Formula  Symmetry  Case  Method  Result
Sc2Pd11AuIn2  I4/mmm  -  PBEsol  density of states within about 0.4 eV of the Fermi level 0.626 states/eV per atom
PtTi4Al5  P4/m  +1.2% uniaxial strain along [001]  HSE06  density of states within about 0.2 eV of the Fermi level 0.356 states/eV per atom
Sc2CuInO5  P3m1  -  LDA+U  volume 12 Å³ per atom
Ba2TeSe  P4/mmm  -  GW (G0W0 from HSE06)  computed band gap 2.2 eV
Ni2In  Cmcm  -  PET-OMat-S (machine-learned potential)  elastic Debye temperature 294.1 K
W3Ta2NbAl2  Pm  -  PET-OMat-S (machine-learned potential)  bulk modulus 199 GPa
Hg4SSe3  Amm2  -  PBEsol  formation energy -0.2 eV per atom
SnGeSb4Se8  -  sheet  r²SCAN  computed smallest direct gap 0.369 eV